First-principles data

- Ca-Ir-Bi compound Ca₅Ir₂Bi (Fmmm), neutral point defect Ir(Ca) (14-fold site), 32-atom cell: N12 density of electronic states g(E) within roughly 0.4 eV on either side of the Fermi level 0.557 states/eV per atom
- Cu4ZnSn (F-43m): r²SCAN density of electronic states g(E) within roughly 0.4 eV on either side of the Fermi level 0.245 states/eV per atom
- Ge₅Si₂C (Pm): PBEsol density of electronic states g(E) within roughly 0.4 eV on either side of the Fermi level 0.132 states/eV per atom
- MoSi2C3 (P63mc), neutral Si-on-Mo antisite, 48-atom cell: HSE06 density of electronic states g(E) within roughly 0.4 eV on either side of the Fermi level 0.215 states/eV per atom